ScPdAu4, (010)-oriented film, thickness ≈ 9 Å, indices referred to the ordered cell, Cu substituted for the outermost Au by HSE → computed energy band gap 0.00 eV
CaLa2Te3 (space group P-3m1), (10-10) surface plane, 11.7 Å thick layer by HSE → computed energy band gap 0.00 eV